Simulation summary

We ran GGA-PBEsol on tetragonal Al2Ta3 (space group P4/mbm, no. 127) and found that its E_form is -0.20 eV atom⁻¹. We ran r²SCAN on elpasolite Cs2NaLaBr6 (space group Fm-3m) and found that its E_form is -2.24 eV atom⁻¹. When tetragonal Pt3YAs (space group I4mm, no. 107) is calculated with GGA-PBEsol, the E_form is -0.84 eV atom⁻¹. When tetragonal NbTiGe (space group I4/mmm, no. 139) is calculated with r²SCAN, the E_form is -0.58 eV atom⁻¹. When trigonal Zn2Hg2SeTe3 (space group P3m1, no. 156) is calculated with r²SCAN, the E_form is -0.37 eV atom⁻¹. We ran GGA-PBEsol on orthorhombic Sc2HfLa6 (space group Immm, no. 71) and found that its E_form is 0.10 eV atom⁻¹. We ran SevenNet-0+D3(BJ) (machine-learned potential) on Ba3SiS3O2 (space group Cmm2) and found that its E_form is -2.28 eV atom⁻¹. When monoclinic Sc2Sb2SeS5 (space group Pm, no. 6) is calculated with r2SCAN+D3(BJ), the E_form is -1.27 eV atom⁻¹. When Sn3GeS6SeTe (space group Cm) is calculated with r²SCAN, the E_form is -0.35 eV atom⁻¹. When a sheet of Hf2ZrTiTe8 (space group C2/m) (1 layer) is calculated with rVV10, the E_form is -0.62 eV atom⁻¹. We ran GGA-PBEsol on VH4O2I2 (space group C2/m) and found that its E_form is -0.94 eV atom⁻¹. When trigonal Pt2YMgSi2 (space group P-3m1, no. 164) is calculated with MACE-MPA-0 (machine-learned potential), the E_form is -0.95 eV atom⁻¹.